The (010) surface of TiSi (Cmmm) (6.3 Å film) was studied in DFT (PBE), where its average DOS within approximately ±0.2 eV of the Fermi level equals 0.756 states/eV per atom.